Computed values

AlH3(NMe3) adsorbed on bare Ru(0001), coverage 0.99 per nm², intact
functional: r2SCAN+rVV10
energy cost of deforming the surface to its adsorbed geometry: 0.31 eV
deformation energy of the adsorbate: 1.12 eV
interaction energy between the distorted adsorbate and distorted surface: -6.13 eV
nonlocal vdW term of the adsorption energy: -0.56 eV

two-atom system of uncharged Ti and Au in free space, lowest electronic state found, the interaction energy over the bare nuclei's repulsion
functional: scalar-relativistic r2SCAN
remark: not checked against measurements
Coulomb screening factor for atoms 0.7 Å apart: 0.0201
Coulomb screening factor for atoms 0.8 Å apart: 0.0133
Coulomb screening factor for atoms 0.9 Å apart: 0.00903

AlEt3 adsorbed on bare α-quartz SiO2(0001), closed by siloxane bridges, coverage 0.70 per nm², intact
functional: ωB97M-V//r2SCAN+rVV10
remark: not checked against measurements; counts from the monomer, though the vapour can be largely dimers
ΔE_ads (negative means binding): -0.77 eV

surface reaction CH3C(CH3)N(ads) + O(ads) → CH3C(CH2)N(ads) + OH(ads) on Mo(321)
functional: rev-vdW-DF2
remark: this method missed its lab check
energy barrier measured from the isolated adsorbed reactants: 1.12 eV

the reaction Ni(tmeda)* → Ni(CH3N(CH2)CH2CH2N(CH3)CH3)* + H* on Ni/Si-terminated NiSi(111), tmeda: tetramethylethylenediamine
functional: harmonic transition-state theory on RPBE//rev-vdW-DF2
log10 kf(200 °C) in s⁻¹: 3.7
log10 kf(300 °C) in s⁻¹: 5.6
log10 kf(400 °C) in s⁻¹: 6.9
log10(k_rev/s⁻¹) at 300 °C, per site at unit coverages: 0.4

indium gallium zinc oxide (space group No. 160), K replacing Zn
functional: r2SCAN with HSE06 band edges + a polaron self-interaction correction
remark: this method missed its lab check on levels
E_ZPL (electron capture, initial charge 0): 2.01 eV
Franck–Condon shift for electron capture at charge 0: 0.86 eV
mean energy of the phonons coupled to electron capture by a center of charge 0: 49 meV
lower bound to the Huang-Rhys S factor for electron capture at a centre in charge state 0: 17.7
classical energy barrier to non-radiative electron capture by the defect in charge state 0: 0.38 eV
luminescence band width at 300 K for capture of an electron by the defect with charge 0: 0.56 eV

CHCC adsorbed on Si/Ti-terminated Ti5Si3(0001)
functional: RPBE//rev-vdW-DF2
remark: the same calculation in rev-vdW-DF2 missed its lab check; its magnetic state may differ from rev-vdW-DF2's; the program warned about an electronic state
ΔEf [CH4(g)/H2(g) reference]: 3.83 eV

Si(001)-2x1:Cl, reaction GeH4(g) + Cl* → H* + GeH3Cl(g) (exchange with a surface group; the two bonds swap partners) at a surface Ge atom next to Ge, 2.36 nm² cell
functional: RPBE//r2SCAN+rVV10
remark: not checked against measurements
adsorption energy before reaction, E(adsorbed) − E(separated): 0.08 eV
reaction energy from separated reactants to separated products: -0.17 eV
energy of the adsorbed products relative to the separated reactants, before desorption: 0.87 eV
desorption energy E_des (gaseous product): -1.03 eV

copper (space group No. 225), [001] step on the (110) surface, unreconstructed, one layer high, from the vicinal (430) surface with terraces 8.8 Å wide, mean over the Cu atoms with 7 neighbours within 3.03 Å
functional: DFT-PBEsol
z − z_bulk (z along the outward normal of the vicinal surface): -0.07 Å
mean bond-length relaxation (d − d_bulk)/d_bulk: -1.8 %
centre of gravity of the occupied d states referenced to the Fermi energy: -2.38 eV

gaseous SiH2(NSi2H6), name: (disilylamido)dihydridosilicon
functional: binary-encounter-Bethe (BEB) theory on Hartree-Fock orbitals with an ωB97M-V threshold
remark: not checked against measurements
total electron-impact ionization cross section Q_ion(50 eV): 13.4 Å²
total electron-impact ionization cross section Q_ion(70 eV): 13.7 Å²
total electron-impact ionization cross section Q_ion(100 eV): 12.9 Å²
total electron-impact ionization cross section Q_ion(200 eV): 9.74 Å²
total electron-impact ionization cross section Q_ion(500 eV): 5.48 Å²
total electron-impact ionization cross section Q_ion(1000 eV): 3.26 Å²

wurtzite aluminum nitride (space group No. 186), H interstitial paired with a N-site vacancy, in its lowest form at each charge
functional: DD-r2SCAN
remark: not checked against measurements
lowest principal elastic dipole moment at charge 0 (positive sign: defect expands the lattice): 1.1 eV
second-largest principal component of the elastic dipole tensor for charge state 0 (positive if the defect expands the lattice): 2.5 eV
maximum eigenvalue of the elastic dipole tensor Pij for q = 0 (positive = expansive): 3.3 eV

β-Ga2O3 (space group C2/m), Fe on Ga's site next to interstitial H, charge +1, spin 5/2, on the Ga site with 6 O at a mean 2.00 Å, about Cs symmetry, nucleus: O with 3 Ga at 1.86 to 2.08 Å and 1 Fe at 2.13 Å, 2.13 Å from the atom with the most spin, mean of 2 alike
functional: r2SCAN on HSE06 geometries
¹⁷O nuclear quadrupole coupling e²Qq/h: -2.55 MHz
Voronoi spin population of the atom: 0.078 electrons

the gas-phase dissociation SiCl2(SMe) → SiCl(SMe) + Cl
functional: ωB97M-V//ωB97X-D3(BJ)
remark: not checked against measurements
bond dissociation energy at 0 K: 2.72 eV

dinickel germanide (space group No. 194), r2SCAN structure
functional: HSE06 + Boltzmann transport with a constant relaxation time
remark: the same calculation in r2SCAN missed its lab check on Hall coefficients for a constant mean free path; the lattice has imaginary phonons at 295 K in one or more functionals
low-field Hall coefficient R0 for H ∥ a at T = 295 K: 0.470 ×10⁻¹⁰ m³/C
ordinary Hall resistivity per unit field ρH/B at 295 K for weak B along c (negative for electron-like conduction): 1.73 ×10⁻¹⁰ m³/C
low-field ordinary Hall constant at 295 K, averaged over field directions (positive if hole-like): 0.889 ×10⁻¹⁰ m³/C

Br_Se point defect in suspended monolayer InSe
functional: DFT-HSE06
remark: a shallow level, mostly set by the cell's size; depends on the cell's size; such values missed their lab check
transition level ε(+/0) measured from the VBM: 1.87 eV
transition level ε(+/0) measured down from the CBM: 0.40 eV
ε(+1/0) vs. vacuum: -4.56 eV

single N-for-O substitution in an amorphous oxide with cation composition In:Ga:Zn = 2:1:3, at an O site originally bonded to Ga at 1.87 Å, Zn at 1.97 Å, Zn at 2.02 Å, Zn at 2.20 Å, Fermi level at the conduction band minimum, against ½N2 and ½O2
functional: DFT-r2SCAN
remark: a learned potential made the glass; not checked against measurements, and a related check on crystals missed; one site in one model
E^f (q = +1): 5.40 eV
E^f (q = -1): 4.27 eV

gas-phase dissociation SbH2(vinyl) → SbH2 + C2H3
functional: PBE0-D3(BJ)//ωB97X-D3(BJ)
remark: not checked against measurements
bond dissociation energy at 0 K: 2.68 eV

(001) surface of CuAl2 (θ) with one F atom per periodic cell adsorbed on its terminating Al plane, 144 Å² surface cell
functional: LAK + Boltzmann transport
remark: the same calculation in r2SCAN missed its lab check on pure metals
drift-momentum loss fraction 1 − p on electron scattering (specular = 0): 0.277
resistivity increase due to surface scattering times film thickness, per surface, for thick films: 5.61 μΩ cm nm
non-specular (diffuse) scattering cross section per defect: 14.1 Å²
excess ρ·t over the clean surface for a normalized defect density of 1 nm⁻²: 2.84 μΩ cm nm

niobium (space group No. 229), Ru diffusion via vacancies, on Nb's site, paired with a vacancy of Nb
functional: DFT-r2SCAN
remark: not checked against measurements
migration barrier in all three dimensions: 1.78 eV
highest transition-state energy among the impurity hops, referenced to the ground-state impurity–vacancy complex: 1.78 eV
impurity–vacancy binding energy (positive if attractive): 0.23 eV

amorphous In-Ga-Zn oxide (In:Ga:Zn = 1:1:2), O atom (neighbours Zn at 1.94 Å (which has 4 O), Zn at 1.94 Å (4 O), Zn at 2.00 Å (4 O), In at 2.25 Å (5 O)), defect-free, quenched sample 1, 1 eV broadening, energy scale calibrated to ZnO's measured peak
functional: LAK with a full core hole on r2SCAN geometries
remark: not checked against measurements; a learned potential made the glass
σ_peak (O K-edge absorption, 1st of 3 peaks): 0.94 Mb
O K-edge XAS intensity at the top of peak 2 of 3 (as a cross section): 0.84 Mb
O K-edge XANES peak cross-section (peak 3 of 3): 0.43 Mb

tantalum phosphide (space group No. 109), free-standing (100) nanofilm (thickness 0.66 nm), 4 atomic layers, 300 K, current along [010]
functional: PBEsol + non-self-consistent spin-orbit coupling on rescaled r2SCAN geometries
remark: not checked against measurements
ballistic electrical conductance per unit width with a rigid -0.2 eV shift of the Fermi level: 3.43 G₀/nm
ballistic electrical conductance per unit width with a rigid -0.1 eV shift of the Fermi level: 3.04 G₀/nm
ballistic electrical conductance per unit width with a rigid +0.1 eV shift of the Fermi level: 2.80 G₀/nm
ballistic electrical conductance per unit width with a rigid +0.2 eV shift of the Fermi level: 3.14 G₀/nm

CuAu-type In0.5Ga0.5As, Ti replacing Ga, In and Ga in alternate (001) planes (the real alloy is mostly random), charge +1, atom: As with 1 Ti at 2.48 Å, 1 Ga at 2.51 Å and 2 In at 2.67 Å, 2.5 Å from the defect
functional: PBEsol ΔSCF on r2SCAN geometries
remark: such values missed their lab check; one k-point can split like atoms by about 0.3 eV
As 3d core-electron binding energy shift (ΔCEBE) relative to the pristine lattice: 0.08 eV

gaseous RhCp(C2H4)(CO), name: carbonyl(cyclopentadienyl)(ethylene)rhodium
functional: r2SCAN-D4//ωB97X-D3(BJ)
remark: not checked against measurements
vertical IP: 7.45 eV
adiabatic ionization potential: 7.15 eV
adiabatic EA: 0.32 eV
vertical detachment energy (VDE) of the anion: 0.90 eV

monoclinic zirconia (space group No. 14), Ti replacing Zr paired with C replacing O, charge -2, at a 4-fold site of O, C1 symmetry, local vibrational mode: the only one, mainly a stretch of Ti-C
functional: DFT-r2SCAN
remark: its lab check passed, but had no case like this; the structure may be metastable in r2SCAN
harmonic vibrational frequency shift on substituting ¹³C for the defect's ¹²C: -26.4 cm^-1
isotope shift of the harmonic wavenumber (⁴⁶Ti in place of ⁴⁸Ti at a Ti 1.89 Å from the defect's C): 1.0 cm-1

HfZrO4 (space group P-1), interstitial Cu, an ordered alloy
functional: r2SCAN with HSE06 band edges
remark: a further charge may be stable; a lower state may be missing
maximum stable charge state: 3 e
lower limit of the stable charge states: -1 e

epitaxial Al0.25Ga0.75As constrained to the in-plane lattice of its GaAs(001) substrate, Ga atom (bonded to 4 As at 2.45 to 2.46 Å; 7.8 Å into the GaAs from the interface) in a stack
functional: DFT-HSE06
remark: one small model of the interface; the alloy is an ordered stand-in
net charge on Ga from ground-state IAO population analysis: 0.08 e

(0001) GaN capped with Al2O3, O atom (bonded to 3 Al at 1.73 to 1.84 Å; 1.4 Å from the defect's centre; 3.6 Å into the amorphous Al2O3 from the interface at the Ga face (0001) of GaN) at an O vacancy (charge +2; 2.7 Å into the amorphous Al2O3 from the interface at the Ga face (0001) of GaN) in a stack
functional: DFT-HSE06
remark: one small model of the interface; the glass has partly ordered; includes a wider rearrangement of the stack; atoms move off their sites
net charge on O from ground-state IAO population analysis: -0.90 e

carbon (space group No. 227), Mg substitutional, charge +1, spin 3/2, about Td symmetry, nucleus: C with 4 C at 1.54 to 1.55 Å, 2.54 Å from the atom with the most spin, mean of 12 alike
functional: r2SCAN on HSE06 geometries
remark: in a test radical the isotropic part was over 25% off the all-electron value
isotropic ¹³C hyperfine coupling constant: 2.63 MHz
anisotropic ¹³C HFC A_aniso (A∥ = A_iso + 2A_aniso): -0.37 MHz

gas-phase dissociation GeMe3Et → GeMe3 + C2H5
functional: PBE0-D3(BJ)//ωB97X-D3(BJ)
remark: not checked against measurements
bond dissociation energy at 0 K: 3.15 eV

polar orthorhombic (Pca21) Hf0.5Zr0.5O2 with Ge on 6.25% of the cation sites and uncompensated vacancies on 1.56% of the O sites, stress-free, one quasi-random Hf15Zr15Ge2O63 cell
functional: r2SCAN+rVV10
remark: not checked against measurements
average clamped static dielectric constant: 24.0
mean optical dielectric constant: 4.91
εaa(0) at fixed strain, a being the long axis: 21.7
clamped static relative permittivity along b: 24.9
low-frequency dielectric constant along [001], the polar axis, at constant strain: 25.3

bare Rh(111), N atom (in C6H18N3Si; bonded to 2 C and Si) of reacted SiH(NMe2)3 (split into C6H18N3Si (on Rh) and H (on Rh)), coverage 1.01 per nm²
functional: r2SCAN ΔSCF on r2SCAN+rVV10 geometries
remark: not checked against measurements; other products may be lower; the hole is probably overscreened in this small cell
ΔEB(N 1s) relative to gas-phase 3DMAS (N bound to 2 C and Si), with Φ of the adsorbate-free surface added to the adsorbate's EB: -0.26 eV
final-state (screening) part of the N 1s shift (relative to N bonded to 2 C and Si in gaseous SiH(NMe2)3, after adding the adsorbate-free surface's work function): -1.82 eV

post-reaction complex of the ligand exchange SiCl4 + Al(CH3)3 → SiCl3CH3 + Al(CH3)2Cl in the gas phase, singlet
functional: PW6B95-D3(BJ)//ωB97X-D3(BJ)
remark: not checked against measurements
enthalpy change from the free reactants at 298 K: -135.2 kJ mol⁻¹